According to r2SCAN+D4, monoclinic ThBaCs$_{2}$S$_{4}$ (P2/m, No. 10) has a theoretical largest energy gap near the Fermi level of 2.517 eV and a theoretical ε(lowest unoccupied) − ε(highest occupied) of 2.517 eV.